Calculated properties

TiFePt2 (P4/mmm), Ni substituting for Fe, 1 in 8 / MACE-MPA-0 (machine-learned potential) / substitution energy -0.4 eV
FeIr4Co3 (I4/mmm), neutral Ir-on-Co antisite (Ir_Co) (next to 4 Fe and 8 Ir), 32-atom cell, from the pure elements / SOGGA (remark: doubtful: it includes the strain energy of another functional's geometry) / defect formation energy -0.2 eV
Y3ScAg2 (P4/mmm), (110) facet, 10.1 Å film / rMS-RPBEl / work function 2.9 eV
HfZrBiSb (P-3m1), (11-20) facet, 4.1 Å film / HSE12s / calculated band gap 0.0 eV
Cd3Ga2GeO8 (Cm), neutral Cd-site vacancy (V_Cd) (site 2 of 3), 28-atom cell / hybrid DFT (HSE06) / calculated widest gap near the Fermi level 1.478 eV / calculated gap between filled and empty levels 0.559 eV / net spin moment of the cell 2 μB / largest spin moment on one atom 0.720 μB
Zr2TiVS8 (P-3m1), Se at the S position (Se_S) (site 1 of 4), 1 in 24 / DFT (r2SCAN) / calculated gap between filled and empty levels 0.000 eV
TaNb7N5 (Amm2), neutral Nb-site vacancy (V_Nb) (site 4 of 4), 26-atom cell / DFT (r2SCAN) / density of states within about 0.4 eV of the Fermi level 0.437 states/eV per atom
Y3Pd8Cu (Cm) / hybrid DFT (HSE06) / density of states within about 0.4 eV of the Fermi level 0.360 states/eV per atom